DFT results

compound & space group & method & remark & magnetic moment per atom [Bohr magnetons per atom] \\
\hline
Li$_3$Sc$_2$Ir$_3$ & P4/mmm & r2SCAN & - & 0.00 \\
CaGa$_2$O$_4$ & Pna2$_1$ & HSE06 & - & 0.00 \\
Mg$_3$PtSi$_4$P$_8$ & P$\bar{4}$ & r2SCAN & - & 0.00 \\
Cu3Sn2Sb2 & P-3m1 & r2SCAN & - & 0.00 \\
Hf$_3$Ni$_4$Si$_4$ & Immm & r2SCAN & - & 0.00 \\
Rb7Ce4GdS12 & P2/m & r²SCAN+rVV10 & the magnetic order is undecided & 0.38 \\
IrAuGa & P4mm & r2SCAN & - & 0.00 \\
LiTiPd & P4/nmm & BEEF-vdW & - & 0.00 \\
Cu11Au7Si2 & P4/mmm & r2SCAN & - & 0.00 \\
KNaSb$_2$F$_{10}$ & P1 & r²SCAN+rVV10 & - & 0.00 \\
Rh4Hf3Te4 & P-43m & r2SCAN & - & 0.00 \\
CdIr$_2$S$_4$ & Fd$\bar{3}$m & r2SCAN & - & 0.00 \\
Nb4Mo10P7S14 & P-6 & r²SCAN+rVV10 & - & 0.00 \\
MgMn$_2$Rh$_4$Hg$_2$H & I4/mmm & r2SCAN & the magnetic order is undecided & 0.00 \\
Bi$_2$Cd$_3$O$_6$ & P$\bar{1}$ & r2SCAN & - & 0.00 \\
Na$_2$ThOs$_4$Si$_4$ & I4/mmm & r2SCAN & - & 0.00 \\